Calculated properties

| compound | case | method | result |
|---|---|---|---|
| gaseous SnF(dmamp)⁺ | doublet, cation of: (1-dimethylamino-2-methyl-2-propoxo)fluorotin | ωB97X-D3(BJ) | zero-point energy 5.562 eV |
| gaseous SiCl2(NH2)2 | name: diaminodichlorosilane | ωB97X-D3(BJ) | zero-point energy 1.557 eV |
| gaseous SnH2(NCMe)⁺ | doublet, cation of: (acetonitrile)dihydridotin | ωB97X-D3(BJ) | zero-point energy 1.627 eV |
| gaseous Hdmap⁺ | doublet, cation of: 1-dimethylamino-2-propanol | ωB97X-D3(BJ) | zero-point energy 4.957 eV |
| gaseous SiEt(OMe)2⁺ | singlet, cation of: ethyldimethoxosilicon | ωB97X-D3(BJ) | zero-point energy 4.164 eV |
| gaseous 1,3-C4H6 | name: 1,3-butadiene | ωB97X-D3(BJ) | zero-point energy 2.336 eV |
| gaseous Bi(OtBu)⁻ | doublet, anion of: (tert-butoxo)bismuth | ωB97X-D3(BJ) | zero-point energy 3.389 eV |
| gaseous Cu(O2CH) | name: (formato)copper | ωB97X-D3(BJ) | zero-point energy 0.629 eV; lowest harmonic wavenumber 177 cm-1; highest harmonic wavenumber 3053 cm-1 |